O(ads) on bare Pd(111), atomic adsorption, adsorbate surface density 0.95 × 10¹⁸ m⁻² | r2SCAN+rVV10 | shortest adsorbate–surface O–Pd distance: 1.97 Å